First-principles data

Calculations on Ca<sub>2</sub>Ge<sub>3</sub>LaPdPt<sub>2</sub> [Amm2] with PET-OMat-S (machine-learned potential) yield an E<sub>form</sub> of -0.9 eV/atom.